Computed values

hexagonal Ba2Zn2GeSn [P-6m2], -3% uniaxial strain along [0001]; SevenNet-l3i5 (machine-learned potential); volume per atom: 30.1 Å3/atom
monoclinic Ni3Ag6In2 [C2/m]; r²SCAN; density of states within about 0.4 eV of the Fermi energy: 0.512 states/eV per atom; Hill-averaged shear modulus G_H: 30.00 GPa; Hill-averaged Young's modulus: 83.13 GPa; VRH Poisson's ratio: 0.386; polycrystalline longitudinal sound velocity: 4.014 km/s; polycrystalline shear wave velocity: 1.733 km/s